- unsupported (100) nanosheet comprising 4 cationic layers of antipolar Pbca-ZrO2, indexed on a 10.1 × 5.3 × 5.1 Å cell, bare: one-shot HSE06 on r2SCAN+rVV10 orbitals and geometries (remark: not checked against measurements; the k-mesh can miss a band edge) ionization energy averaged over both surfaces 8.14 eV, mean of the top- and bottom-surface EAs 2.87 eV, theoretical VBM–CBM gap (counting any surface states) 5.3 eV
- unsupported (111) nanosheet comprising 5 cationic layers of orthorhombic Pca21-Hf0.5Zr0.5O2, polar axis c, Hf and Zr in alternate planes, with 1 × (OH⁻ added on the positive face and H⁺ added on the negative face) per 45 Å² cell: r2SCAN+rVV10 (remark: the same calculation in HSE06 missed its lab check; sensitive to the arrangement of H; the k-mesh can miss a band edge) depth of the bulk valence band maximum below the vacuum level of the positive polar face 6.97 eV, IP (bulk VBM, P⁻ surface) 6.42 eV